Computed values

HISS run on Cr2Ag2SbS6 (C2/m) finished: calculated band gap = 0.69 eV
r²SCAN+SOC run on (100)-oriented In₄GeS₃ surface (Pmmn), 13.9 Å thick film finished: calculated band gap = 0.00 eV
r²SCAN+rVV10 run on AgNaTeI₆ (R3) finished: calculated band gap = 1.70 eV
HSE03+SOC run on (100)-oriented BiPt₂Y₂ surface (P4/mbm), 7.9 Å thick film finished: calculated band gap = 0.00 eV